Computed values

Formula & Symmetry & Method & Remark & Result \\
\hline
TcMnO$_{4}$ & Pnc2 & r²SCAN & - & energy of formation -1.81 eV/atom \\
NbCoPd2 & I4/mmm & r²SCAN & the magnetic order is undecided & largest atomic moment 1.77 μB; magnetisation 0.00 T; size of the spin polarisation at Fermi level 0.0 %; lead of parallel spins over the best other order -4 meV per magnetic atom \\
La2MgRhO6 & P21/c & GGA-PBE & - & net moment 0.10 μB/atom \\
Be$_{4}$MgTeSe$_{4}$ & P2$_{1}$ & HSEsol & - & computed band gap 3.64 eV \\
KCsS$_{3}$ & Cmc2$_{1}$ & r2SCAN+rVV10 & - & energy of formation -1.00 eV/atom \\
Hg$_{2}$PrTlTe$_{4}$ & P$\bar{3}$m1 & r2SCAN+rVV10 & 4f levels left out & computed band gap 0.31 eV \\
IrReSi$_{3}$ & Pcca & r²SCAN & - & energy of formation -0.51 eV/atom \\
half-Heusler BiPdCe & - & r²SCAN & - & density 9.36 g/cm³; energy above competing phases -87 meV/atom; cohesive energy 4.48 eV/atom \\
ReLa$_{2}$O$_{5}$ & I4/m & r²SCAN & - & bulk modulus 145 GPa \\
V$_{2}$Ni$_{5}$O$_{12}$ & P$\bar{1}$ & r2SCAN+rVV10 & - & largest atomic moment 1.61 μB; magnetisation 0.00 T; lead of parallel spins over the best other order -17 meV per magnetic atom \\
Cr$_{3}$AlMg$_{2}$Te$_{8}$ & P$\bar{4}$m2 & r²SCAN & - & density 5.54 g/cm³; cohesive energy 3.00 eV/atom; states at Fermi level 0.251 per eV per atom \\
OsMg$_{3}$H$_{6}$ & Amm2 & DD-r2SCANH with spin-orbit coupling & - & excess of the least direct gap over the band gap by DD-r2SCANH 0.78 eV \\